Calculated properties

ScZr2PdCu2Al3 (Amm2); r2SCAN; bulk modulus K 127 GPa
Sc2Pt2InGa3 (Cm); r2SCAN; bulk modulus K 122 GPa
Sc5Sb4S (I4/mmm); r2SCAN; bulk modulus K 73 GPa
Tb2ReC2 (Pnma); r2SCAN; bulk modulus K 130 GPa
Pb2Zr3S8 (C2/m); r2SCAN+rVV10; bulk modulus K 57 GPa
Ba8PtAu4 (R-3m); r2SCAN; bulk modulus K 18 GPa
C8H10K4O13 (C2); r2SCAN+rVV10; bulk modulus K 29 GPa
CaGe (Cmcm); r2SCAN; bulk modulus K 51 GPa
Ca10(PO4)6Se (P-3); r2SCAN; bulk modulus K 89 GPa
Pr2NiZrO6 (P21/c); r2SCAN+U; bulk modulus K 165 GPa
LaP7 (P21/c); r2SCAN; bulk modulus K 60 GPa
Ba2PtAg (Amm2); r2SCAN; bulk modulus K 34 GPa
La2Mg16Pd (R3m); r2SCAN; bulk modulus K 42 GPa
C30H30N2O16Y2 (P-1); r2SCAN+rVV10; bulk modulus K 22 GPa
Mn3NiRh12 (P4/mmm); r2SCAN; bulk modulus K 226 GPa
Pb2VOF6 (C2/c); r2SCAN+U; bulk modulus K 52 GPa
Nb2SiTe4 (P21/c); r2SCAN+rVV10; bulk modulus K 41 GPa
SrPt4Ga6 (P-6m2); r2SCAN; bulk modulus K 132 GPa
NaCo(SO4)F·2H2O (P21/m); r2SCAN+U; bulk modulus K 47 GPa
Sr5Al2Si7 (C2/m); r2SCAN; bulk modulus K 49 GPa
AlTaO4 (Pnc2); r2SCAN; bulk modulus K 224 GPa
K3TiCl6 (P21/c); r2SCAN+U+rVV10; bulk modulus K 22 GPa
Cu3P2S8 (P-3m1); r2SCAN+rVV10; bulk modulus K 21 GPa
MnGa (R-3m); r2SCAN; bulk modulus K 83 GPa